Calculated properties

rhombohedral Cr3S4 in R-3, external pressure of 4 GPa | DFT (r2SCAN) | average DOS within approximately ±0.4 eV of the Fermi level 0.601 states/eV per atom
Fe11Si in Cmmm, spins ferromagnetic | DFT (r2SCAN) | average DOS within approximately ±0.4 eV of the Fermi level 0.587 states/eV per atom | electron spin polarization in an energy window around EF -40.89 % | highest spin magnetic moment among all atomic sites 2.800 Bohr magnetons
HgO in Pnma, on the lattice of SnO | rev-vdW-DF2 | average DOS within approximately ±0.4 eV of the Fermi level 0.433 states/eV per atom
monoclinic Ta4Co3Ir3Al6 in C2 | DFT (r2SCAN) | average DOS within approximately ±0.4 eV of the Fermi level 0.561 states/eV per atom | electron spin polarization in an energy window around EF -12.51 % | highest spin magnetic moment among all atomic sites 1.684 Bohr magnetons | energy relative to the Fmm2 ordering with 75% unlike pairs -7.221 meV per atom
tetragonal La6Cu2ZnAg3 in I4mm | DFT (PBEsol) | average DOS within approximately ±0.4 eV of the Fermi level 1.050 states/eV per atom
triclinic C6H14AgN4O12 in P-1 | r²SCAN+D3(BJ) | average DOS within approximately ±0.4 eV of the Fermi level 0.084 states/eV per atom
orthorhombic Nb2MoWPt2Al10 in Fmm2 | DFT (r2SCAN) | average DOS within approximately ±0.4 eV of the Fermi level 0.415 states/eV per atom
monoclinic Au8Zn2Al in C2/m, biaxially strained by -3% in the (100) plane | DFT (PBEsol) | average DOS within approximately ±0.4 eV of the Fermi level 0.277 states/eV per atom | E_strain 9.739 meV per atom | mean biaxial stress (tension positive) -3.255 GPa
trigonal Fe2Ni3Ge in P-3m1 | DFT (LDA) (remark: doubtful: the cells may differ in a second way, such as a distortion that only some of them made, so their differences needn't come from the stated change) | average DOS within approximately ±0.4 eV of the Fermi level 0.944 states/eV per atom | electron spin polarization in an energy window around EF -23.57 % | highest spin magnetic moment among all atomic sites 2.476 Bohr magnetons
orthorhombic Hf2ZrPd4Ge2Si2 in Immm | DFT (PBEsol) | average DOS within approximately ±0.4 eV of the Fermi level 0.333 states/eV per atom | Voigt–Reuss–Hill shear modulus 87.78 GPa | Hill Young's modulus EH 225.9 GPa | ν (Hill average) 0.287 | longitudinal wave speed cL in a polycrystal 5.388 km/s | polycrystalline shear wave velocity 2.947 km/s
monoclinic Cu2Sn2Te3 in P21/c, external pressure of 2 GPa | hybrid DFT (HSE06) | average DOS within approximately ±0.4 eV of the Fermi level 0.193 states/eV per atom
Mn14CrCo in P4/mmm, at 8 GPa | DFT (r2SCAN) | average DOS within approximately ±0.4 eV of the Fermi level 1.289 states/eV per atom
orthorhombic PtAu in Cmmm | HSEsol | average DOS within approximately ±0.4 eV of the Fermi level 0.409 states/eV per atom
orthorhombic FeSn2 in Fddd, magnetic ordering: ferromagnetic | DFT (r2SCAN) | average DOS within approximately ±0.4 eV of the Fermi level 0.473 states/eV per atom | electron spin polarization in an energy window around EF -17.28 % | highest spin magnetic moment among all atomic sites 2.387 Bohr magnetons; vs expt.: FeSn2 (C16 (CuAl2 type), I4/mcm): ordered moment 1.64 μB (for Fe, 5 K)
hexagonal VS2 in P63/mmc, constrained to the NbS2 lattice | rev-vdW-DF2 | average DOS within approximately ±0.4 eV of the Fermi level 0.633 states/eV per atom | electron spin polarization in an energy window around EF 4.89 % | highest spin magnetic moment among all atomic sites 0.845 Bohr magnetons
trigonal In2Al4N3P3 in P3m1, constrained to the In2Al4N3As3 lattice | N12 | average DOS within approximately ±0.4 eV of the Fermi level 0.053 states/eV per atom
tetragonal Ta8Ru3Zn in P4/mmm, external pressure of 4 GPa | DFT (r2SCAN) | average DOS within approximately ±0.4 eV of the Fermi level 0.699 states/eV per atom
Co4CuSe8 in F-43m, +0.5% biaxial strain in the (111) plane | DFT (LDA) | average DOS within approximately ±0.4 eV of the Fermi level 0.647 states/eV per atom
tetragonal UPdBi2 in P4/nmm | DFT (PBEsol) | average DOS within approximately ±0.4 eV of the Fermi level 1.907 states/eV per atom | highest spin magnetic moment among all atomic sites 2.059 Bohr magnetons
monoclinic CrInTe4 in P2/m, constrained to the CrAuTe4 lattice | hybrid DFT (HSE06) | average DOS within approximately ±0.4 eV of the Fermi level 0.438 states/eV per atom | highest spin magnetic moment among all atomic sites 3.263 Bohr magnetons
monoclinic HfZr2PdNi3Sb4 in Pm, biaxially strained by +1.6% in the (001) plane | hybrid DFT (HSE06) | average DOS within approximately ±0.4 eV of the Fermi level 0.312 states/eV per atom
monoclinic ordered PtS1.25Te0.75 in Pm, +3% shear, axes [100] and [010] | MS0 | average DOS within approximately ±0.4 eV of the Fermi level 0.222 states/eV per atom
triclinic C10H10AgN2S8 in P-1 | DFT (LDA) | average DOS within approximately ±0.4 eV of the Fermi level 0.168 states/eV per atom
orthorhombic ordered Hf0.5Ti0.5Te2 in Imma | r²SCAN+rVV10 | average DOS within approximately ±0.4 eV of the Fermi level 0.341 states/eV per atom
monoclinic CuSn2Sb3 in Cm | vdW-DF | average DOS within approximately ±0.4 eV of the Fermi level 0.221 states/eV per atom
ZnTi2O4 in Fd-3m, +2% biaxial strain in the (111) plane, other dimensions held | SOGGA | average DOS within approximately ±0.4 eV of the Fermi level 0.593 states/eV per atom
monoclinic W2O5 in C2/c, biaxially strained by -3% in the (001) plane | BLYP | average DOS within approximately ±0.4 eV of the Fermi level 0.328 states/eV per atom
cubic Co2AgS4 in Fd-3m, external pressure of 7.5 GPa | DFT (PBEsol) | average DOS within approximately ±0.4 eV of the Fermi level 0.468 states/eV per atom
RuMn in P4/mmm | r²SCAN+SOC | average DOS within approximately ±0.4 eV of the Fermi level 1.124 states/eV per atom | highest spin magnetic moment among all atomic sites 2.621 Bohr magnetons | largest orbital moment magnitude on any atom 0.007 Bohr magnetons
monoclinic Ru6Al4SiGe in C2/m, -1% uniaxial deformation along [100] | DFT (LDA) | average DOS within approximately ±0.4 eV of the Fermi level 0.565 states/eV per atom
Pd4Cu3Ga in Cmmm, Cmmm order with 33% unlike pairs | DFT (PBEsol) | average DOS within approximately ±0.4 eV of the Fermi level 0.265 states/eV per atom | configurational energy (I4/mmm ordering taken as zero) 12.79 meV per atom
triclinic Ba8Cu3Ag3Zn2 in P1 | hybrid DFT (HSE06) | average DOS within approximately ±0.4 eV of the Fermi level 0.644 states/eV per atom